First-principles data

Calculations on the point defect V_{Sb}^{0} in RbK2SbBr6 (space group R3) (calculated in a cell of 40 atoms) with MGGAC yield a total spin magnetic moment of the cell of 2.97 Bohr magnetons and a largest atomic spin magnetic moment of 0.377 Bohr magnetons.
With PBEsol+DMFT, we obtain for Mn2CoGa (space group F-43m) a largest persistent d-electron local moment in the paramagnet of 3.252 Bohr magnetons and a max. d-shell μ_inst of 3.482 Bohr magnetons.
With GGA-PBEsol, we obtain for Cd2Mg5ZnTe8 (space group Amm2) a me* of 0.14 m0.
With rVV10, we obtain for a 2D form of ZnTeMoO6 (space group P21212) (1L) an energy of cleavage of 0.56 J/m2.